First-principles data

formula & space group & method & volume-specific absorption cross-section σ_abs/V of a small sphere in H₂O (400–700 nm) [μm²/μm³] & volume-specific absorption cross-section σ_abs/V of a small sphere in H₂O (700–1350 nm) [μm²/μm³] \\
\hline
TiVGaC & P-3m1 & r2SCAN meta-GGA & 13 & 4.6 \\
Y3Rh2Cu & P4/mmm & r2SCAN meta-GGA & 25 & 6.2 \\
YRh3C & Pm-3m & r2SCAN meta-GGA & 11 & 3.6 \\
Ta4AlP & P4/mcc & r2SCAN meta-GGA & 11 & 4.5 \\
Ca2MgZn6 & P-3m1 & r2SCAN meta-GGA & 18 & 1.9 \\
Pt9ZnIn2 & P4/mmm & r2SCAN meta-GGA & 12 & 4.7 \\
NiAu6Zn12 & R-3m & r2SCAN meta-GGA & 11 & 3.4 \\
La2Pd3PtZn4 & P-4m2 & r2SCAN meta-GGA & 23 & 5.0 \\
Zr2NbRh5 & Pbam & r2SCAN meta-GGA & 9.6 & 4.1 \\
LaInAl & Immm & r2SCAN meta-GGA & 15 & 5.2 \\
ZrAgGa & P-62m & r2SCAN meta-GGA & 17 & 4.2 \\
La3Ni2Zn9 & Immm & r2SCAN meta-GGA & 18 & 4.8 \\
Ca2Pt4CuAs3 & P-4m2 & r2SCAN meta-GGA & 20 & 8.1 \\
Sc3InO & Imma & r2SCAN meta-GGA & 19 & 6.0 \\
Y2Os2Ge2B & C2/m & r2SCAN meta-GGA & 11 & 5.7 \\
orthorhombic VIr & - & r2SCAN meta-GGA & 5.8 & 1.9 \\